First-principles data

compound & space group & functional & E$_{form}$ [eV per atom] \\
\hline
Rb$_3$Ru$_2$O$_8$ & R$\bar{3}$m, #166 & r2SCAN meta-GGA & -1.39 \\
Ti$_2$IrB$_2$ & P4/mbm, #127 & r2SCAN meta-GGA & -1.02 \\
CuAlI$_4$ & P$\bar{4}$2c, #112 & DFT (PBE) & -0.52 \\
TiFe$_5$Si$_2$ & P4/mmm, #123 & r2SCAN meta-GGA & -0.30 \\
CoCu3In2 & P63/mmc & r2SCAN meta-GGA & 0.09 \\
Cs$_3$Cr$_2$F$_{12}$ & R3m, #160 & DFT (PBEsol) & -2.66 \\
lithium tetrahydridoberyllate & I4$_1$/a, #88 & r2SCAN meta-GGA & -0.34 \\
ScHfWReC$_4$ & P3m1, #156 & r2SCAN meta-GGA & -0.48 \\